Formula  Case  Theory  Remark  Result
monolayer h-BN  reaction HfCl4 → HfCl3* + Cl* (dissociative adsorption), cell area 1.35 nm²  r2SCAN+rVV10  -  new Hf-N bond length in the product 2.48 Å; new Cl-B bond length in the product 2.02 Å
β-Si$_{3}$N$_{4}$(0001) with 6.0 OH/nm² and 6.0 NH/nm²  reaction N-H* + Hf(NO3)4 → N-Hf(NO3)3* + HNO3, surface cell area 1.50 nm²  r2SCAN+rVV10  other bonds change too; the slab has a lower form  Hf–N bond length of the newly formed bond in the product 2.30 Å
mixed NH$_{2}$- and H-terminated Si(100)-(2×1), one of each on every dimer, NH$_{2}$ all on one side of the dimer row  reaction N-H* + Hf(NEtMe)4 → N-Hf(NEtMe)3* + HNEtMe (first ligand exchange), 1.18 nm² supercell  r2SCAN+rVV10  -  length of the newly formed Hf-N bond in the product 2.07 Å